Crystal	System	Functional	Remark	Formal-charge ionic polarization [μC cm⁻²]
anatase polymorph of TiO₂ with substitution of 2 Ti by Sb and 2 O by N in every 8 formula units	lowest arrangement found, stress-free, space group Pm, the ideal anatase cell's axes a ≤ b	PBEsol	not checked against measurements; functionals disagree on whether it's polar; the cell is polar, so this may be a frozen ferroelectric's response; includes local shifts around the defects	8.3